{"compound": "wurtzite Al₀.₆₇Sc₀.₃₃N(0001) film sandwiched between two Pt(111) electrodes under short-circuit boundary conditions", "system": "8 cation planes thick, ordered alloy with zigzag chains of the rarer cation, fcc Pt strained to fit the film, abrupt single-domain model, polarized from bottom to top, with one N moved from the film's outermost layer into the electrode at the bottom interface, one per 55 Å², neutral cell", "method": "RPBE on r2SCAN+rVV10 geometries", "remark": "not checked against measurements; an electrode reconstructed", "energy with that N displaced into the electrode, relative to leaving it in place [eV]": 2.05}